First-principles data

transition-state theory on optB88-vdW//r²SCAN+rVV10 gives MoO2Cl2 adsorbed on a full inhibitor layer of phenylphosphonic acid (bound by PhPO3H2 + OH* → PC6H6O3* + H2O; 3.4 per nm²) on amorphous SiO2 with 4.1 OH per nm² (1.45 nm² cell) (remark: not checked against measurements; one patch of a glass that a learned potential made; the slab has a lower form; with estimated vibrations) an E<sub>a</sub>(molecular desorption, 400 °C) in the Arrhenius rate law of 1.07 eV, a log10 of the molecular desorption rate constant in s⁻¹ at 250 °C of 7.6, a log10 of the molecular desorption rate constant in s⁻¹ at 400 °C of 9.9 and a log10 of the molecular desorption rate constant in s⁻¹ at 550 °C of 11.4.
rev-vdW-DF2//r²SCAN+rVV10 gives the reaction Hf(NMe2)4 → C8H23HfN4* + H* (by C-H scission; Hf(NMe2)4 = tetrakis(dimethylamido)hafnium) at a full inhibitor layer of butanethiol (bound by BuSH → C4H9S* + H*; 4.4 per nm²) on pristine NiSi(010) in the Pnma setting, where b is the smallest lattice parameter (in-plane cell area 1.13 nm²) (remark: not checked against measurements; crowded by its periodic images; the slab has a lower form) an activation barrier from the adsorbed state of 2.73 eV.
HSE06-D3(BJ)//r²SCAN+rVV10 gives the reaction O-H* + Hf(NO3)4 → O-Hf(NO3)3* + HNO3 at a full inhibitor layer of (dimethylamino)trimethylsilane (bound by SiMe3(NMe2) + H* → SiC3H9* + C2H7N; 2.5 per nm²), less one molecule per cell, on OH-terminated amorphous HfO<sub>2</sub> (6.7 OH nm⁻²) (in-plane cell area 1.19 nm²) (remark: not checked against measurements; one patch of a glass that a learned potential made) a reaction energy including product desorption, relative to the separated reactants of -1.41 eV.
rev-vdW-DF2//r²SCAN+rVV10 predicts that the reaction Ru(tmm)(CO)3 → Ru(tmm)(CO)2* + CO* (Ru(tmm)(CO)3 = tricarbonyl(trimethylenemethane)ruthenium) at a full inhibitor layer of butylphosphonic acid (bound by BuPO3H2 → PC4H10O3* + ½ H2; 4.8 per nm²), less one molecule per cell, on bare Pt(111) surface (in-plane cell area 1.67 nm²) (remark: not checked against measurements; the reference layer relaxed to a lower form) has a ΔE<sub>r</sub> for forming the adsorbed products from the non-interacting reactants of -0.61 eV.
transition-state theory on optB88-vdW//r²SCAN+rVV10 gives the reaction MoO2(acac)2 → MoO(acac)2* + O* (MoO2(acac)2 = bis(acetylacetonato)dioxomolybdenum) at a full inhibitor layer of aniline (bound by aniline → C6H6N* + ½ H2; 2.7 per nm²) on bare W(110) (1.48 nm² cell, gas at 10 Pa) (remark: not checked against measurements; a higher saddle may lie on the way; from a constrained structure, not a true saddle; with estimated vibrations) an Arrhenius activation energy referenced to the adsorbed state at 250 °C of 0.67 eV, a lg(k/s⁻¹) for the reaction starting from the adsorbed state, 250 °C of 7.0, a common logarithm of the rate coefficient for the reverse process (per second) at 250 °C of 7.5 and a lg(r<sub>f</sub> / s⁻¹) per site, reverse reaction excluded, T = 250 °C of 4.1.
r²SCAN+rVV10 gives the reaction HfCp(NMe2)3 → Hf(C5H5)(NMe2)2* + NMe2* (HfCp(NMe2)3 = (cyclopentadienyl)tris(dimethylamido)hafnium) at a full inhibitor layer of benzenethiol (bound by PhSH → C6H5S* + ½ H2; 1.9 per nm²) on bare Ru(0001) surface (in-plane cell area 1.57 nm²) (remark: not checked against measurements; the inhibitors move aside, over an unknown barrier) an E<sub>TS</sub> relative to the separated reactants of 1.25 eV, an activation barrier from the adsorbed state of 2.17 eV, a transition-state destabilization by the inhibitor (positive if raised), inhibited minus uninhibited surface at their respective best sites of 3.74 eV and a ΔE<sub>r</sub> for forming the adsorbed products from the non-interacting reactants of 0.06 eV.
transition-state theory on rev-vdW-DF2//r²SCAN+rVV10 predicts that RuO4 adsorbed on a full inhibitor layer of 1-hexyne (bound by BuCCH → C6H9* + ½ H2; 5.6 per nm²), less one molecule per cell, on bare TiN(100) (1.78 nm² cell, gas at 10 Pa) (remark: not checked against measurements; its electronic state is in doubt; the adsorbed precursor is ionized, so this holds only at about one per cell; with estimated vibrations) has a common logarithm of the fraction of sites occupied by the intact molecule at equilibrium at 250 °C, disregarding reactions of -4.2.
rev-vdW-DF2//r²SCAN+rVV10 gives tricarbonyl(1,3-cyclohexadiene)ruthenium adsorbed on a full inhibitor layer of acetylacetone (enol) (bound by Hacac → C5H7O2* + ½ H2; 2.7 per nm²) on bare Cu(111) surface (in-plane cell area 1.48 nm²) (remark: not checked against measurements; the inhibitors move aside, over an unknown barrier) an energy change on adsorption of the intact molecule (negative if bound) of -0.16 eV.
HSE06-D3(BJ)//r²SCAN+rVV10 gives the reaction Si-H* + RuCp2 → Si-Ru(C5H5)* + CpH (RuCp2 = bis(cyclopentadienyl)ruthenium) on Si(100)-(2×1), with one NH2 and one H on each dimer, and every NH2 on the same side of the row (1.18 nm² cell) (remark: not checked against measurements) a ΔE<sub>r</sub> for forming the adsorbed products from the non-interacting reactants of 1.40 eV, a reaction energy including product desorption, relative to the separated reactants of 1.67 eV, a net reaction energy with reactants and products at infinite separation and the surface annealed of 1.55 eV and an energy cost of desorbing the volatile by-product of 0.27 eV.
HSE06-D3(BJ)//r²SCAN+rVV10 gives the reaction Ru(cymene)(C6H7)* + H2 → Ru(C6H7)(H2)* + cymene (with the co-reactant's H-H bond parted) on Cu2O(100) with 5.6 bridging OH per nm² (a model of copper's native oxide), carrying the product of Ru(cymene)(chd) → C16H21Ru* + H* (by C-H scission, and then H2O leaves to the gas, taking the surface's OH with it) (in-plane cell area 1.43 nm²) (remark: not checked against measurements; a lower path may exist; crowded by its periodic images; from a constrained structure, not a true saddle; the precursor's own reaction is doubtful) an activation barrier from the adsorbed state of 1.63 eV.
transition-state theory on rev-vdW-DF2//r²SCAN+rVV10 gives the reaction Ru(C5H5)* + H2 → RuH(C5H5)* + H* (with that H on an atom that held the fragment) on a-TiO<sub>2</sub> (4.1 OH nm⁻²) holding the O-Ru(C<sub>5</sub>H<sub>5</sub>)* left by the reaction of bis(cyclopentadienyl)ruthenium with O-H*, which releases cyclopentadiene (10 Pa gas pressure, 1.46 nm² cell) (remark: not checked against measurements; a lower path may exist; includes a rearrangement of the surface; one patch of a glass that a learned potential made) an Arrhenius activation energy referenced to the adsorbed state at 250 °C of 0.97 eV, a lg(k/s⁻¹) for the reaction starting from the adsorbed state, 250 °C of 3.5 and a lg(r<sub>f</sub> / s⁻¹) per site, reverse reaction excluded, T = 250 °C of -4.4.